Simulation summary

* In4GaP5 (Cm), neutral In-on-P antisite (site 1 of 5), 30-atom cell: DFT-PBEsol (remark: doubtful) net spin magnetisation per cell 0.102 μ_B, maximum site-projected spin moment 0.006 μ_B
* CaSiGe (No. 160), antimony dopant on a germanium site (Sb_Ge), 6.25% Sb doping: DFT-r2SCAN cell length a 3.909 angstrom, cell length c 15.87 angstrom, avg. dopant–NN distance (3 neighbors) 2.633 angstrom, lattice volume change on a per-atom basis 0.801 %
* LiC (No. 71), nitrogen dopant on a carbon site (N_C), 1/16 substitution: MACE-MPA-0+D3(BJ) (machine-learned potential) substitution energy -2.0 eV
* FeCl2 (No. 166), two-dimensional crystal, 4-layer: DFT (LDA) electronic density of states near the Fermi level (within about 0.2 eV) 0.817 states/eV per atom, spin polarization near EF -100 %, maximum site-projected spin moment 3.439 μ_B
* CdSb-type ZnAs, (010) facet, d_slab = 11.0 Å: DFT-PBE conduction band minimum below the vacuum level 4.0 eV
* MoFe2B4, thin (001)-oriented layer, t ≈ 12 Å, outermost Fe atoms replaced with Co: DFT-PBEsol work function φ 5.2 eV
* elpasolite Cs2NaYF6, sulfur dopant on a fluorine site (S_F), 8.33% S doping: HSE06@PBE theoretical largest spacing between adjacent energy levels near the Fermi level 3.771 eV, theoretical energy gap between occupied and unoccupied states 1.799 eV, net spin magnetisation per cell 1 μ_B, maximum site-projected spin moment 0.446 μ_B
* Mg2SnZn3S3Se3 (P31m), Sb substituting for Se, 1 in 9: DFT-PBE (remark: doubtful: the moment doesn't fit the electron count, so bands are partly filled on this k-mesh) net spin magnetisation per cell 0.750 μ_B, maximum site-projected spin moment 0.119 μ_B
* NaH (Fm-3m), (001) surface, 21.6 Å film: DFT-r2SCAN theoretical min. direct gap 4.294 eV
* LiSbSe2 (No. 11), (010) facet, d_slab = 17.2 Å: HSE06@PBE (remark: doubtful: the step to a band edge, which was taken from another method's bands, may not hold here) IP 5.1 eV
* Pb3STe2 (No. 164), (10-10) facet, d_slab = 11.7 Å: HSE03 conduction band minimum below the vacuum level 4.1 eV
* RuPdSi4 (No. 166), (11-20) facet, d_slab = 8.0 Å: PET-OMat-S (machine-learned potential) surface energy 1.1 J/m²